Simulation summary

Formula  Symmetry  System  Theory  Remark  Compression modulus [GPa]
BaFeCoO6  P312  at 1.5 GPa  DFT-HSE06  -  112
ZrNbO4  R-3m  -  SevenNet-l3i5 (machine-learned potential)  -  247
C15 TaCr2  -  -  PET-OMat-S (machine-learned potential)  -  239
Ca2Rh  I4/mcm, no. 140  -  DFT-HSE06  -  45
Ga3Al3P4Sb2  P3m1, no. 156  -  PET-OMAD-S (machine-learned potential)  -  67
Mn6CAs2  P-31m, no. 162  under an applied pressure of 10 GPa  MACE-MPA-0 (machine-learned potential)  -  205
CsGaSe2  C2/c, no. 15  -  SOGGA  -  14
Pt5Cu  P-6m2, no. 187  -  SevenNet-0 (machine-learned potential)  -  228
Li2HgSiS2Se2  Fmm2, no. 42  -  SevenNet-0+D3(BJ) (machine-learned potential)  -  36
Co3Al2B2  Cmmm  -  DFT-PBEsol  -  204
Ni3CuAl6  P3m1, no. 156  -  SevenNet-0 (machine-learned potential)  -  131
LiTaSe3  Pnma  -  MACE-MPA-0+D3(BJ) (machine-learned potential)  doubtful: it relaxed to a cell whose proportions differ from the given one's by over 8%  40
FeRhPd2  P4/mmm, no. 123  constrained to the FeRhNi2 lattice  PET-OMat-S (machine-learned potential)  -  428
MnFeCo3Ni3  Cccm, no. 66  -  MEAM (force field)  -  199
Ti3Pt2NiSi3  P3m1, no. 156  -  DFT-r2SCAN  -  175
Y4SnSbS2  P2/m  -  DFT-PBEsol  -  75